Al3Hf8Ge [P422, tetragonal], Al-site In (site 2 of 3), on 1 of 6 sublattice sites by SevenNet-0 (machine-learned potential) -> substitution energy E_sub 1.12 eV
B2 RhY (110) surface [Pm-3m, cubic], 19.1 Å thick by PBEsol -> density of electronic states g(E) within roughly 0.2 eV on either side of the Fermi level 0.613 states/eV per atom
InAl5Te3Se3, sheet by PET-MAD-S 1.6 (machine-learned potential) -> ΔE_mix vs. isostructural 2D In2TeSe and 2D Al2TeSe 8.230 meV/atom
ordered InTe0.5Se0.5 (110) surface [P4/mmm, tetragonal], 6.1 Å thick by AM05 (remark: doubtful: it includes the strain energy of another functional's geometry) -> specific surface energy 0.16 J/m^2
Th2SiGe [Pmc21], (010) surface, 5.9 Å film by r2SCAN -> specific surface energy 1.45 J/m^2
ordered GeS0.5Se0.5 [P21/m, monoclinic] by rev-vdW-DF2 -> conduction-band effective mass 0.25 m₀
Re3NbS4Te4 [R3m, rhombohedral], neutral S-on-Re antisite, supercell size: 24 atoms by PBEsol -> average outward displacement of the defect's nearest neighbors -0.267 angstrom, maximum host-atom displacement 0.312 angstrom
ZnO (zinc(II) oxide), (110) film, approx. thickness 9 Å, Ni instead of the outermost Zn by PBEsol -> electron work function 5.45 eV
Sn4La [Cmcm, orthorhombic] by r2SCAN -> density of electronic states g(E) within roughly 0.4 eV on either side of the Fermi level 0.492 states/eV per atom
ordered Hf0.75Zr0.25O2 [P-42m, tetragonal], Zr-site In, on 1 of 4 sublattice sites by LDA (remark: doubtful) -> net spin magnetisation per cell 0.001 Bohr magnetons, maximum local spin moment 0.000 Bohr magnetons
C14 zirconium dialuminide (10-10) surface [P63/mmc, hexagonal], 13.7 Å thick by r2SCAN -> density of electronic states g(E) within roughly 0.2 eV on either side of the Fermi level 0.424 states/eV per atom
GaBAsSb [R3m, rhombohedral], neutral As-site vacancy, supercell size: 28 atoms by PBEsol (remark: doubtful) -> net spin magnetisation per cell 0.481 Bohr magnetons, maximum local spin moment 0.062 Bohr magnetons
Mg2Si, (110) film, about 11 Å thick, with Ca for the outermost Mg by PBE -> electron work function 2.71 eV
MoSTe, sheet by PBEsol (remark: doubtful) -> conduction band minimum below the vacuum level 3.36 eV
GaInTe5 [I-4, tetragonal] by LDA+SOC -> directionally averaged hole effective mass (harmonic mean) 0.308 m₀
WMoSi4 [Pmmn], neutral Mo vacancy, 24-atom cell, from the pure elements by MACE-MPA-0 (machine-learned potential) -> formation enthalpy 3.36 eV
HfVS4 [P2/m], sheet, 2 layers by LDA -> magnetic moment per atom 0.13 Bohr magnetons per atom
FeTiSb4 (100) surface [I422, tetragonal], 6.6 Å thick by PBE -> mean nearest-neighbour (NN) spacing 2.688 angstrom, slab thickness between the outermost nuclei 5.495 angstrom, smallest interatomic separation 2.612 angstrom
CoFeSi4 (11-20) surface [R-3m, rhombohedral], 3.8 Å thick by PBE (remark: doubtful) -> specific surface energy 1.53 J/m^2
LiC [Immm, orthorhombic], C-site B, 1-in-16 doping, with -1.5% equibiaxial strain parallel to (100) by HSE06@PBE (remark: doubtful) -> calculated largest spacing between adjacent energy levels near the Fermi level 1.807 eV
ordered In0.5Ga0.5Se [Cm, monoclinic], sheet, layer number N = 1 by GLLB-SC -> directionally averaged hole effective mass (harmonic mean) 3.137 m₀
Zn3Cd3S5Te [P3m1, trigonal], neutral S-site vacancy (site 1 of 5), supercell size: 36 atoms by PBE -> calculated largest spacing between adjacent energy levels near the Fermi level 0.277 eV, calculated energy gap between occupied and unoccupied states 0.277 eV
rutile stannic oxide (001) surface, 6.4 Å thick by PBE+D3(BJ) -> conduction band minimum below the vacuum level 6.01 eV [lab value: SnO2 (P42/mnm): electron affinity = 4.8 eV]
Al2Ru4TaTi [R-3m, rhombohedral] by PBEsol -> frequency of the lowest Γ-point optical mode (negative values denote imaginary frequencies) 130.8 cm-1